{"compound": "monoclinic HfZrO4 (hafnium zirconate)", "space_group": "Pc", "system": "complex of a H interstitial defect and a Zr vacancy, polar orthorhombic phase, Hf and Zr in alternate (001) planes, charge -3, C1 symmetry, local vibrational mode: the highest of 2, mainly a stretch of O-H", "method": "RPBE at r2SCAN's lattice", "harmonic vibrational frequency [cm⁻¹]": 3663}
{"compound": "α-quartz silicon(IV) oxide", "system": "complex of F replacing O and C replacing Si, charge -1, C1 symmetry, local vibrational mode: the 2nd highest of 3, in a phonon gap", "method": "RPBE at r2SCAN's lattice", "remark": "its lab check passed, but had no case like this", "harmonic vibrational frequency [cm⁻¹]": 893}
{"compound": "gaseous CoOBr", "system": "name: bromooxocobalt", "method": "ωB97X-D3(BJ)", "harmonic vibrational frequency of mode 1 of 4 (ascending order) [cm⁻¹]": 88, "harmonic vibrational frequency of mode 2 of 4 (ascending order) [cm⁻¹]": 91, "harmonic vibrational frequency of mode 3 of 4 (ascending order) [cm⁻¹]": 308, "harmonic vibrational frequency of mode 4 of 4 (ascending order) [cm⁻¹]": 885}
{"compound": "β-Si3N4(0001) with surface densities of 6.0 nm⁻² for NH2 and 6.0 nm⁻² for NH", "system": "band of the rock of NH2 bonded to two Si (one mode per cell) at the reacting site before the step N-MoF5* + NH3 → N-MoF4(NH2)* + HF (earlier: MoF6 binds at N-H and loses F as HF; one surface proton had also moved), in-plane cell area of 1.5 nm²", "method": "rev-vdW-DF2", "remark": "such values missed their lab check in r2SCAN+rVV10; less sure, as it couples to atoms that were held", "harmonic frequency [cm⁻¹]": 770}
{"compound": "monoclinic HfO2", "space_group": "P21/c", "system": "N on O's site next to Sr on Hf's site, charge +3, at a 3-fold site of O, C1 symmetry, local vibrational mode: the highest of 2, mainly a stretch of O-N", "method": "PBEsol at r2SCAN's lattice", "remark": "its lab check passed, but had no case like this", "harmonic vibrational frequency [cm⁻¹]": 1319}
{"compound": "diamond (carbon)", "system": "complex of a H interstitial defect and a vacancy, charge -1, C3v symmetry, local vibrational mode: the highest of 2, mainly a stretch of C-H", "method": "PBEsol at r2SCAN's lattice", "harmonic vibrational frequency [cm⁻¹]": 2927}
{"compound": "OH/H-terminated Ge(100)-(2×1) (one of each per dimer, all OH on the same side of the dimer row)", "system": "band of the antisymmetric Hf-N stretch of N bonded to two C and Hf (mixed with the rock of CH3 bonded to N; skeletal bend at N bonded to two C and Hf; one mode per cell) at the reacting site after the step O-H* + Hf(NEtMe)4 → O-Hf(NEtMe)3* + HNEtMe, in-plane cell area of 1.3 nm²", "method": "rev-vdW-DF2", "remark": "the product may have lower forms", "harmonic frequency [cm⁻¹]": 499}
{"compound": "gaseous NF2Br⁻", "system": "doublet, in loosely held pieces, anion of: bromodifluoroamine", "method": "ωB97X-D3(BJ)", "harmonic vibrational frequency of mode 1 of 6 (ascending order) [cm⁻¹]": 56, "harmonic vibrational frequency of mode 2 of 6 (ascending order) [cm⁻¹]": 68, "harmonic vibrational frequency of mode 3 of 6 (ascending order) [cm⁻¹]": 146, "harmonic vibrational frequency of mode 4 of 6 (ascending order) [cm⁻¹]": 584, "harmonic vibrational frequency of mode 5 of 6 (ascending order) [cm⁻¹]": 958, "harmonic vibrational frequency of mode 6 of 6 (ascending order) [cm⁻¹]": 1090}
{"compound": "bare (110)-oriented Mo", "system": "band of the wag of NH2 bonded to two Mo (one mode per cell) at the reacting site after the step NH3 → NH2* + H* (NH3 dissociates at a bond to H), in-plane cell area of 1.1 nm²", "method": "DFT (PBEsol)", "remark": "such values missed their lab check in r2SCAN+rVV10; the product may have lower forms", "harmonic frequency [cm⁻¹]": 687}
{"compound": "MgO (magnesium monoxide)", "system": "complex of F replacing O and B replacing Mg, charge +1, Cs symmetry, local vibrational mode: the highest of 3, mainly a stretch of O-B", "method": "r2SCAN meta-GGA", "remark": "its lab check passed, but had no case like this", "harmonic vibrational frequency [cm⁻¹]": 805, "harmonic wavenumber ν̃ after ¹¹B → ¹⁰B isotope substitution of the defect boron atom [cm⁻¹]": 832, "ω_harm (¹⁶O→¹⁸O, one O at 1.52 Å from defect B) [cm⁻¹]": 798}
{"compound": "gaseous CClBr2⁺", "system": "singlet, cation of: dibromochloromethyl radical", "method": "ωB97X-D3(BJ)", "harmonic vibrational frequency of mode 1 of 6 (ascending order) [cm⁻¹]": 202, "harmonic vibrational frequency of mode 2 of 6 (ascending order) [cm⁻¹]": 242, "harmonic vibrational frequency of mode 3 of 6 (ascending order) [cm⁻¹]": 416, "harmonic vibrational frequency of mode 4 of 6 (ascending order) [cm⁻¹]": 473, "harmonic vibrational frequency of mode 5 of 6 (ascending order) [cm⁻¹]": 949, "harmonic vibrational frequency of mode 6 of 6 (ascending order) [cm⁻¹]": 1038}
{"compound": "rutile (titanium(IV) oxide)", "system": "H interstitial defect, charge +1, Cs symmetry, local vibrational mode: the highest of 2, mainly a stretch of O-H", "method": "RPBE at r2SCAN's lattice", "remark": "the perfect host has unstable modes in r2SCAN", "harmonic vibrational frequency [cm⁻¹]": 3446}
{"compound": "monoclinic InGaZnO4 (indium gallium zinc oxide)", "space_group": "P2/m", "system": "complex of a H interstitial defect and a Ga vacancy, Ga and Zn ordered in rows, charge -2, Cs symmetry, local vibrational mode: the 2nd highest of 3, a bend or wag of H across its bond to O", "method": "r2SCAN meta-GGA", "harmonic vibrational frequency [cm⁻¹]": 946, "ω_harm (¹⁶O→¹⁸O, one O at 0.98 Å from defect H) [cm⁻¹]": 944}
{"compound": "monoclinic gallium sesquioxide", "system": "complex of Mg replacing Ga and C replacing O, charge +2, at a 6-fold site of Ga and a 3-fold site of O, C1 symmetry, local vibrational mode: the 2nd highest of 2, mainly a stretch of O-C", "method": "r2SCAN meta-GGA", "remark": "its lab check passed, but had no case like this", "harmonic vibrational frequency [cm⁻¹]": 975, "vibrational frequency in the harmonic approximation with the defect's C labelled as ¹³C rather than ¹²C [cm⁻¹]": 950, "ω_harm (¹⁶O→¹⁸O, one O at 1.41 Å from defect C) [cm⁻¹]": 962}
{"compound": "α-aluminum(III) oxide", "space_group": "R-3c", "system": "complex of Ca replacing Al and C replacing Al, charge 0, C1 symmetry, local vibrational mode: the highest of 3, mainly a stretch of O-C", "method": "RPBE at r2SCAN's lattice", "remark": "its lab check passed, but had no case like this", "harmonic vibrational frequency [cm⁻¹]": 1562}
{"compound": "orthorhombic Si2N2O (disilicon dinitride oxide)", "space_group": "Cmc21", "system": "B replacing Si, charge -1, C1 symmetry, local vibrational mode: the 3rd highest of 3, in a phonon gap", "method": "HSE06 at r2SCAN's lattice", "remark": "its lab check passed, but had no case like this; may lie within the host's longitudinal optical band", "harmonic vibrational frequency [cm⁻¹]": 799}